{"compound": "hexagonal MnGe(10-10) surface", "space_group": "P63/mmc", "system": "slab: large", "method": "RPBE", "DFT (RPBE) adsorption energy for C* [eV]": 2.84, "DFT (RPBE) adsorption energy for O* [eV]": 0.09, "ΔE_C* − ΔE_O* (RPBE) [eV]": 2.76}
{"compound": "hexagonal Li2PtSi3(10-10) surface", "space_group": "P63/mmc", "method": "RPBE", "DFT (RPBE) adsorption energy for C* [eV]": 2.72}